Relaxed structures from a DFT study of Mn on Ga's site at the Ga core of the perfect 60° dislocation in GaAs (F-43m)

They can include metastable forms and reference structures, such as a clean host or a free molecule. Learned potentials proposed many of the starting structures, and made any amorphous part.

The defect in the dipole's cell (As288Ga287Mn, net moment 4 μB), relaxed in r2SCAN:
576
Lattice="18.9511 -19.7375 -0.8986 22.6495 19.7375 0.508 0 0 16.0337" pbc="T T T"
As 24.865 -0.427 -0.222
Ga 27.118 0.454 -0.212
As 23.023 -3.707 0.009
Ga 18.342 -2.878 -0.002
Ga 25.328 -2.866 0.017
Ga 23.184 -6.17 0.14
As 16.105 -3.75 0.086
As 20.638 -16.861 0.215
Ga 23.022 -16.027 0.209
As 23.187 -13.561 0.238
As 25.604 -10.281 0.23
Ga 20.93 -9.45 0.223
As 20.877 -6.99 0.162
As 27.949 -6.935 0.203
Ga 16.271 -6.189 0.225
As 30.3 -3.473 0.186
Ga 16.126 -16.02 0.279
As 16.275 -13.569 0.333
Ga 25.553 -12.771 0.252
Ga 18.582 -12.734 0.27
As 18.625 -10.28 0.269
Ga 27.95 -9.451 0.269
Ga 30.288 -6.02 0.267
Ga 14.071 -9.47 0.39
As 14.014 -7.05 0.393
Ga 11.643 -3.013 0.421
As 11.136 -0.638 0.388
As 11.787 -10.278 0.515
Ga 32.795 -2.786 0.486
Ga 9.473 -6.365 0.625
As 7.16 -7.046 0.729
As 9.468 -3.983 0.748
As 40.399 -0.437 0.671
Ga 35.884 0.506 0.731
As 33.358 -0.338 0.769
Ga 5.163 -2.857 0.879
As 36.447 2.908 0.857
Mn 30.784 0.623 1.004
Ga 32.107 3.994 1.004
Ga 34.446 7.055 0.965
As 5.702 -0.441 1.076
Ga 8.132 0.329 1.07
Ga 1.182 0.443 1.052
As 8.822 2.741 1.14
As 29.948 2.983 1.127
As 32.133 6.379 1.061
As 11.316 5.997 1.25
Ga 27.574 7.069 1.248
Ga 29.814 10.285 1.168
Ga 11.361 3.446 1.265
As 25.325 6.18 1.349
Ga 13.654 6.916 1.325
As 13.657 9.437 1.273
As 27.526 9.491 1.263
Ga 16 10.266 1.348
Ga 25.329 13.586 1.343
Ga 25.478 3.731 1.397
As 18.411 6.149 1.406
Ga 20.718 6.978 1.401
As 20.671 9.441 1.376
Ga 22.976 10.277 1.352
As 23.025 12.735 1.382
As 16.056 12.756 1.354
Ga 18.416 13.553 1.398
As 25.495 16.039 1.423
As 14.451 -0.543 1.545
As 16.26 2.832 1.461
As 23.236 2.856 1.501
Ga 18.565 3.683 1.49
As 18.602 16.021 1.462
Ga 20.979 16.861 1.47
As 21.388 -0.438 1.749
Ga 16.683 0.384 1.666
Ga 23.652 0.415 1.735
As 28.553 -0.286 1.752
As 19.527 -3.713 2.024
Ga 21.804 -2.88 1.984
As 26.606 -3.661 2.058
Ga 14.935 -2.928 2.073
Ga 28.922 -2.72 2.101
Ga 19.535 -16.02 2.227
Ga 22.039 -12.734 2.243
As 22.093 -10.269 2.23
Ga 24.423 -9.455 2.225
As 17.425 -7.007 2.229
As 24.39 -6.98 2.159
Ga 19.704 -6.167 2.159
Ga 26.716 -6.137 2.183
As 17.193 -16.881 2.267
As 19.708 -13.562 2.266
As 29.117 -10.326 2.292
Ga 17.487 -9.452 2.279
As 31.469 -6.899 2.305
Ga 15.184 -12.715 2.353
As 15.202 -10.283 2.38
Ga 12.87 -6.259 2.415
As 12.75 -3.847 2.403
Ga 10.637 -9.516 2.543
Ga 33.842 -6.125 2.451
As 33.982 -3.634 2.499
As 10.613 -7.118 2.602
Ga 36.418 -2.868 2.567
As 36.921 -0.431 2.701
Ga 39.326 0.428 2.682
Ga 6.071 -6.206 2.757
Ga 8.456 -3.093 2.795
As 6.153 -3.774 2.859
Ga 32.474 0.822 2.886
Ga 35.457 3.817 2.891
As 2.256 -0.417 3.049
As 33.153 3.15 2.998
As 35.539 6.235 2.954
As 9.045 -0.727 3.098
Ga 4.64 0.435 3.077
As 5.201 2.862 3.109
Ga 7.652 3.617 3.138
Ga 28.816 3.822 3.128
Ga 30.99 7.117 3.091
As 30.964 9.519 3.149
As 7.759 6.108 3.162
As 28.737 6.252 3.21
Ga 10.14 6.884 3.233
As 12.672 2.703 3.308
As 24.116 9.451 3.347
Ga 12.486 10.309 3.257
Ga 26.396 10.305 3.28
As 26.423 12.741 3.331
Ga 13.149 0.232 3.428
As 26.628 2.898 3.406
Ga 14.995 3.632 3.422
As 14.882 6.118 3.353
As 21.89 6.157 3.409
Ga 17.211 6.962 3.396
Ga 24.171 6.999 3.355
As 17.18 9.441 3.36
Ga 19.509 10.26 3.38
As 19.566 12.728 3.399
Ga 21.896 13.561 3.396
Ga 24.422 16.886 3.443
As 19.78 2.856 3.517
Ga 22.057 3.699 3.485
As 22.085 16.021 3.462
Ga 27.176 0.49 3.638
As 17.91 -0.444 3.717
Ga 20.174 0.409 3.708
As 24.918 -0.421 3.751
As 23.026 -3.704 4.018
Ga 18.342 -2.878 4.005
Ga 25.332 -2.864 4.013
Ga 23.186 -6.167 4.147
As 16.105 -3.75 4.095
As 20.64 -16.861 4.222
Ga 23.023 -16.026 4.217
As 23.189 -13.56 4.246
As 25.607 -10.278 4.238
Ga 20.931 -9.449 4.232
As 20.879 -6.988 4.171
As 27.956 -6.927 4.211
Ga 16.271 -6.189 4.233
As 30.319 -3.448 4.177
Ga 16.123 -16.027 4.285
As 16.276 -13.574 4.341
Ga 25.554 -12.768 4.26
Ga 18.581 -12.736 4.278
As 18.626 -10.281 4.278
Ga 27.953 -9.444 4.277
Ga 30.295 -5.996 4.276
Ga 14.071 -9.469 4.4
As 14.014 -7.049 4.402
Ga 11.643 -3.015 4.429
As 11.137 -0.64 4.394
As 11.786 -10.274 4.527
Ga 32.829 -2.744 4.497
Ga 9.472 -6.366 4.633
As 7.159 -7.047 4.737
As 40.404 -0.437 4.673
Ga 35.88 0.465 4.718
As 9.468 -3.984 4.757
As 33.448 -0.308 4.771
Ga 5.161 -2.857 4.888
As 36.457 2.878 4.861
Ga 34.444 7.06 4.981
As 5.698 -0.441 5.085
Ga 8.127 0.33 5.079
Ga 1.183 0.442 5.057
As 8.821 2.741 5.148
Ga 32.131 4 5.051
As 32.13 6.384 5.081
As 29.912 3.11 5.167
Ga 27.579 7.053 5.225
Ga 29.813 10.283 5.175
Ga 11.361 3.447 5.274
As 11.317 5.998 5.258
Ga 13.654 6.917 5.334
As 13.657 9.438 5.282
As 27.528 9.479 5.259
Ga 25.47 3.729 5.403
As 18.411 6.15 5.414
As 25.327 6.177 5.353
Ga 20.718 6.978 5.409
As 20.671 9.442 5.384
Ga 16 10.268 5.355
Ga 22.976 10.277 5.358
As 23.024 12.735 5.391
As 16.057 12.759 5.36
Ga 18.416 13.556 5.404
Ga 25.328 13.586 5.352
As 25.494 16.039 5.432
As 16.262 2.833 5.468
As 23.231 2.855 5.502
Ga 18.566 3.683 5.496
As 18.602 16.024 5.464
Ga 20.98 16.862 5.475
As 14.451 -0.542 5.553
As 21.399 -0.438 5.743
Ga 16.683 0.384 5.673
Ga 23.668 0.416 5.706
As 28.297 -0.365 5.767
As 19.527 -3.713 6.031
Ga 21.803 -2.88 5.99
As 26.612 -3.659 6.064
Ga 14.935 -2.927 6.081
Ga 28.957 -2.773 6.121
Ga 30.268 0.914 6.11
Ga 19.536 -16.02 6.235
As 22.094 -10.268 6.238
Ga 24.425 -9.453 6.232
As 17.425 -7.009 6.237
As 24.392 -6.978 6.167
Ga 19.703 -6.167 6.167
Ga 26.718 -6.137 6.191
As 17.198 -16.881 6.274
As 19.71 -13.562 6.274
Ga 22.041 -12.733 6.251
As 29.118 -10.323 6.3
Ga 17.486 -9.454 6.287
As 31.473 -6.893 6.311
Ga 15.183 -12.721 6.361
As 15.201 -10.287 6.388
Ga 12.871 -6.257 6.424
As 12.75 -3.845 6.412
Ga 33.846 -6.122 6.459
As 33.998 -3.633 6.504
Ga 10.638 -9.511 6.554
As 10.613 -7.114 6.611
Ga 36.432 -2.864 6.577
As 36.95 -0.431 6.698
Ga 39.336 0.425 6.688
Ga 6.07 -6.207 6.765
Ga 8.456 -3.093 6.803
Ga 32.557 0.741 6.846
As 6.152 -3.775 6.867
Ga 35.464 3.801 6.887
As 33.177 3.094 7.006
As 35.542 6.222 6.96
As 9.044 -0.726 7.105
As 2.252 -0.415 7.058
Ga 4.637 0.436 7.087
As 5.2 2.862 7.117
Ga 7.652 3.618 7.147
Ga 30.992 7.13 7.107
Ga 28.762 3.916 7.171
As 7.76 6.109 7.17
As 28.717 6.32 7.234
Ga 10.14 6.885 7.241
As 30.963 9.529 7.161
As 12.673 2.703 7.316
Ga 12.487 10.313 7.265
Ga 26.399 10.295 7.282
As 26.424 12.734 7.336
Ga 13.149 0.233 7.436
As 26.607 2.909 7.426
Ga 14.996 3.632 7.43
As 14.883 6.118 7.361
As 21.893 6.155 7.416
Ga 17.211 6.963 7.404
Ga 24.173 6.999 7.362
As 17.18 9.442 7.368
As 24.116 9.45 7.354
Ga 19.509 10.262 7.388
As 19.565 12.731 7.407
Ga 21.895 13.563 7.404
As 19.78 2.855 7.524
Ga 22.056 3.697 7.493
As 22.083 16.023 7.471
Ga 24.42 16.888 7.451
As 17.916 -0.444 7.722
Ga 20.182 0.409 7.708
Ga 27.052 0.49 7.71
As 24.833 -0.437 7.777
As 23.021 -3.71 8.025
Ga 18.342 -2.879 8.013
Ga 25.328 -2.873 8.022
As 16.105 -3.75 8.103
As 20.641 -16.861 8.231
Ga 23.023 -16.026 8.226
As 25.607 -10.277 8.247
Ga 20.93 -9.451 8.24
As 20.877 -6.991 8.179
As 27.958 -6.926 8.22
Ga 16.271 -6.19 8.241
Ga 23.184 -6.172 8.155
As 30.337 -3.443 8.2
Ga 16.125 -16.03 8.292
As 16.277 -13.577 8.349
As 23.189 -13.559 8.254
Ga 25.554 -12.768 8.269
Ga 18.582 -12.737 8.286
As 18.625 -10.282 8.286
Ga 27.954 -9.445 8.285
Ga 30.299 -6 8.285
Ga 14.07 -9.472 8.407
As 14.013 -7.051 8.41
Ga 11.642 -3.012 8.438
As 11.136 -0.637 8.404
As 11.786 -10.28 8.533
Ga 32.866 -2.747 8.51
Ga 9.472 -6.364 8.642
As 7.159 -7.044 8.747
As 40.402 -0.435 8.689
Ga 35.909 0.448 8.722
As 9.468 -3.982 8.765
As 33.513 -0.328 8.775
Ga 5.16 -2.856 8.896
As 36.465 2.87 8.865
Ga 32.136 3.981 9.035
Ga 34.444 7.053 8.984
As 5.697 -0.44 9.093
Ga 8.128 0.33 9.087
Ga 1.181 0.442 9.07
As 32.132 6.369 9.084
As 8.821 2.741 9.156
As 29.898 3.129 9.163
Ga 29.812 10.287 9.187
Ga 11.361 3.447 9.282
As 11.317 5.998 9.266
Ga 13.655 6.917 9.342
Ga 27.565 7.074 9.26
As 13.658 9.439 9.289
As 27.523 9.495 9.278
Ga 25.457 3.737 9.426
As 18.413 6.149 9.421
As 25.319 6.183 9.368
Ga 20.72 6.978 9.417
As 20.671 9.442 9.392
Ga 16.001 10.269 9.364
Ga 22.976 10.277 9.367
As 23.023 12.736 9.398
As 16.058 12.76 9.369
Ga 18.417 13.557 9.415
Ga 25.328 13.585 9.357
As 25.492 16.039 9.439
As 16.264 2.832 9.477
As 23.222 2.857 9.519
Ga 18.569 3.682 9.506
As 18.604 16.024 9.478
Ga 20.98 16.864 9.487
As 14.455 -0.542 9.561
Ga 16.689 0.384 9.68
Ga 23.631 0.417 9.741
As 21.375 -0.442 9.762
As 28.275 -0.362 9.775
As 19.525 -3.716 10.04
Ga 21.801 -2.883 9.999
Ga 30.259 0.912 10.045
As 26.605 -3.662 10.075
Ga 14.935 -2.927 10.089
Ga 28.945 -2.774 10.125
Ga 19.537 -16.021 10.244
As 22.094 -10.269 10.246
Ga 24.424 -9.455 10.241
As 17.423 -7.01 10.245
As 24.39 -6.98 10.176
Ga 19.702 -6.17 10.175
Ga 26.717 -6.142 10.199
As 17.2 -16.882 10.282
As 19.71 -13.563 10.283
Ga 22.04 -12.734 10.259
As 29.118 -10.325 10.309
Ga 17.485 -9.456 10.295
As 31.473 -6.897 10.321
Ga 15.182 -12.723 10.366
As 15.2 -10.289 10.395
Ga 12.871 -6.258 10.432
As 12.75 -3.845 10.42
Ga 33.848 -6.128 10.471
As 34 -3.639 10.527
Ga 10.638 -9.513 10.56
As 10.613 -7.115 10.618
Ga 36.433 -2.865 10.593
As 36.945 -0.431 10.725
Ga 39.333 0.424 10.708
Ga 6.07 -6.202 10.774
Ga 8.456 -3.092 10.812
Ga 32.544 0.739 10.788
As 6.152 -3.772 10.875
Ga 35.462 3.797 10.883
As 33.174 3.086 11.002
As 35.54 6.218 10.965
As 9.046 -0.726 11.113
As 2.251 -0.416 11.07
Ga 4.636 0.436 11.097
As 5.199 2.862 11.127
Ga 30.996 7.121 11.112
Ga 7.651 3.617 11.155
Ga 28.766 3.897 11.198
As 7.759 6.109 11.179
As 28.722 6.307 11.248
Ga 10.14 6.884 11.25
As 30.965 9.523 11.168
As 12.673 2.703 11.324
Ga 12.488 10.309 11.273
Ga 26.393 10.308 11.297
As 26.422 12.743 11.347
Ga 13.151 0.233 11.443
As 26.604 2.91 11.442
Ga 14.997 3.632 11.438
As 14.884 6.117 11.369
As 21.89 6.156 11.428
Ga 17.212 6.962 11.412
Ga 24.169 7 11.38
As 17.181 9.441 11.376
As 24.114 9.452 11.365
Ga 19.51 10.262 11.397
As 19.566 12.731 11.417
Ga 21.896 13.563 11.413
As 19.78 2.856 11.538
Ga 22.057 3.699 11.513
As 22.082 16.024 11.482
Ga 24.42 16.887 11.461
As 17.911 -0.445 11.736
Ga 20.174 0.409 11.73
Ga 27.055 0.496 11.735
As 24.835 -0.436 11.791
As 23.019 -3.71 12.035
Ga 18.342 -2.879 12.022
Ga 25.325 -2.872 12.035
As 16.104 -3.75 12.111
As 20.638 -16.861 12.242
Ga 23.022 -16.027 12.236
Ga 20.929 -9.451 12.248
As 20.876 -6.991 12.188
As 27.953 -6.93 12.228
Ga 16.27 -6.19 12.249
Ga 23.183 -6.173 12.164
As 30.32 -3.456 12.205
Ga 16.125 -16.029 12.297
As 23.188 -13.56 12.263
Ga 25.553 -12.77 12.277
Ga 18.581 -12.737 12.294
As 18.625 -10.282 12.294
As 25.605 -10.28 12.255
Ga 27.952 -9.449 12.294
Ga 30.293 -6.011 12.293
As 16.276 -13.576 12.356
Ga 14.07 -9.472 12.414
As 14.013 -7.05 12.418
Ga 11.643 -3.012 12.446
As 11.138 -0.637 12.411
As 11.786 -10.279 12.54
Ga 32.832 -2.766 12.521
Ga 9.473 -6.364 12.65
As 40.396 -0.435 12.707
Ga 35.875 0.458 12.734
As 7.159 -7.043 12.753
As 9.469 -3.982 12.773
As 33.441 -0.328 12.757
Ga 5.162 -2.856 12.905
As 36.461 2.873 12.867
Ga 32.145 3.976 13.033
Ga 34.444 7.055 12.988
As 5.699 -0.44 13.101
Ga 8.13 0.33 13.095
Ga 1.179 0.442 13.084
As 32.134 6.365 13.092
As 8.821 2.741 13.165
As 29.913 3.123 13.192
Ga 29.812 10.288 13.192
Ga 11.361 3.446 13.29
As 11.317 5.996 13.274
Ga 13.655 6.915 13.349
Ga 27.563 7.078 13.265
As 13.658 9.436 13.297
As 27.523 9.498 13.283
As 18.411 6.149 13.431
As 25.322 6.178 13.38
Ga 20.718 6.978 13.429
As 20.67 9.441 13.401
Ga 16.002 10.265 13.373
Ga 22.975 10.278 13.377
As 23.024 12.736 13.407
As 16.059 12.755 13.379
Ga 18.417 13.556 13.427
Ga 25.328 13.587 13.369
As 25.494 16.04 13.449
As 16.262 2.833 13.486
As 23.233 2.858 13.534
Ga 18.566 3.683 13.516
Ga 25.476 3.73 13.461
As 18.601 16.025 13.495
Ga 20.978 16.862 13.499
As 14.451 -0.542 13.57
Ga 16.684 0.384 13.692
As 21.387 -0.438 13.777
As 28.274 -0.365 13.791
Ga 23.649 0.42 13.764
As 19.526 -3.714 14.049
Ga 21.802 -2.88 14.01
As 26.603 -3.66 14.085
Ga 14.936 -2.927 14.098
Ga 28.945 -2.778 14.137
Ga 24.423 -9.456 14.249
As 24.389 -6.98 14.185
Ga 19.703 -6.168 14.184
Ga 26.715 -6.141 14.208
Ga 30.208 0.95 14.202
As 17.189 -16.88 14.294
Ga 19.532 -16.021 14.254
As 19.707 -13.563 14.291
Ga 22.039 -12.734 14.268
As 22.093 -10.269 14.255
As 29.117 -10.328 14.317
Ga 17.487 -9.453 14.303
As 17.424 -7.008 14.254
As 31.47 -6.904 14.328
Ga 15.185 -12.718 14.374
As 15.201 -10.285 14.403
Ga 12.872 -6.256 14.44
As 12.751 -3.844 14.428
Ga 33.843 -6.134 14.477
As 33.985 -3.645 14.533
Ga 10.641 -9.511 14.568
As 10.615 -7.114 14.626
Ga 36.416 -2.866 14.606
As 36.901 -0.424 14.742
Ga 39.314 0.429 14.72
Ga 6.071 -6.206 14.783
Ga 8.457 -3.094 14.82
Ga 32.602 0.767 14.792
As 6.153 -3.774 14.883
Ga 35.475 3.812 14.884
As 33.187 3.113 15.015
As 35.543 6.229 14.971
As 9.046 -0.727 15.121
As 2.256 -0.417 15.078
Ga 4.64 0.435 15.105
As 5.201 2.861 15.135
Ga 30.994 7.132 15.116
Ga 7.652 3.617 15.164
Ga 28.812 3.924 15.248
As 7.759 6.108 15.187
As 30.967 9.531 15.172
As 12.672 2.703 15.333
As 28.721 6.326 15.252
Ga 10.14 6.882 15.258
Ga 12.486 10.305 15.28
Ga 26.396 10.302 15.308
Ga 14.995 3.632 15.447
As 14.882 6.117 15.378
As 21.891 6.156 15.437
Ga 17.211 6.961 15.422
Ga 24.171 7.003 15.387
As 17.18 9.44 15.386
As 24.115 9.453 15.373
Ga 19.509 10.26 15.406
As 19.567 12.728 15.426
As 26.424 12.739 15.356
Ga 21.896 13.561 15.422
Ga 13.148 0.232 15.453
As 19.779 2.856 15.545
As 26.651 2.889 15.454
Ga 22.056 3.698 15.521
As 22.085 16.021 15.49
Ga 24.422 16.887 15.47
As 17.912 -0.444 15.744
Ga 20.176 0.41 15.738
